* non-crystalline SiO2 with 4.1 surface OH groups per square nanometer, bis(ethylbenzene)molybdenum adsorbed on a full inhibitor layer of trimethoxy(propyl)silane (bound by Si(nPr)(OMe)3 + H* → SiC5H13O2* + CH4O; 2.8 per nm²), less one molecule per cell,, in-plane cell area 1.45 nm²: transition-state theory on rev-vdW-DF2//r2SCAN+rVV10 (remark: not checked against measurements; one patch of a glass that a learned potential made; the slab has a lower form; with estimated vibrations) Arrhenius Ea for molecular desorption at 250 °C 0.71 eV, common logarithm of k_des in s⁻¹ for the molecularly adsorbed species leaving intact at 150 °C 10.0, common logarithm of k_des in s⁻¹ for the molecularly adsorbed species leaving intact at 250 °C 11.6, common logarithm of k_des in s⁻¹ for the molecularly adsorbed species leaving intact at 350 °C 12.7